Calculated properties

the aqueous oxidation of the Si-Si bond of Si(SiH3)F2-SiH3 (a cluster model of silicon) by H2O2, 2 further explicit waters, etchant at 1 mol/L, multistep oxidation by PBE0-D3(BJ)/SMD//B3LYP-D4 (remark: this method missed its lab check) -> activation free energy at 25 °C (largest rise from the reactants or any earlier minimum) 61.3 kJ mol⁻¹, log10 of the reaction rate per bond in 1/s from the Eyring equation at 25 °C with 1 M etchant 2.0
Ru_Al substitutional defect at the Σ7 (321)[1̄11] symmetric tilt GB in NiAl (CsCl type), solute swapped for an Al atom 0.5 Å from the plane of the boundary, one per 0.92 nm² of boundary area by r2SCAN (remark: not checked against measurements) -> solute binding energy relative to a substitutional site in bulk NiAl, negative if bound -0.56 eV
clean (101̄0)-oriented AlN surface, C atom (bonded to O and W; C-O 1.14 Å, C-W 2.05 Å; one of 2 alike) of intact adsorbed W(CO)6, adsorbed at an areal density of 1.08/nm² by PBEsol ΔSCF on r²SCAN+rVV10 geometries (remark: its lab check passed, but had no case like this; at best metastable, as a reacted form is lower; a bond of the surface opens) -> binding energy E_b of the carbon 1s level with respect to the vacuum level of the surface without adsorbates (calibrated to one measured line) 290.66 eV
one nitrogen atom introduced into the amorphous Al₆₀Ti₄₀ structure, in one cell, at the highest saddle of the easiest endless path, with nearby atoms Al 1.86, Al 1.92, Ti 1.97, Ti 2.00, Ti 2.49 Å away, without zero-point energy by RPBE on rescaled r²SCAN geometries (remark: not checked against measurements; for H in metallic glasses such barriers are mostly above the measured ones; a learned potential made the glass) -> energy barrier to permeation per permeating atom measured from gas-phase N₂ -0.48 eV, E_a for diffusion 1.89 eV